Computed values

[r²SCAN ΔSCF on r²SCAN+rVV10 geometries] W(110), with half a layer of O in threefold hollows (2×1), surface W atom (bonded to H, O and 10 W; 1.2 Å below the adsorbate-free surface's top heavy atom) beside reacted EtSH (split into C2H5S (on W) and H (on W)), coverage 0.88 per nm² (remark: its lab check passed, but had no case like this; other products may be lower): core-level W 4f7/2 binding energy (from the Fermi level, calibrated to one measured line) = 31.57 eV, core-level W 4f7/2 binding-energy shift (relative to the substrate's own line) = 0.18 eV, initial-state part of the W 4f7/2 shift (relative to the substrate's own line) = 0.31 eV, final-state (screening) part of the W 4f7/2 shift (relative to the substrate's own line) = -0.13 eV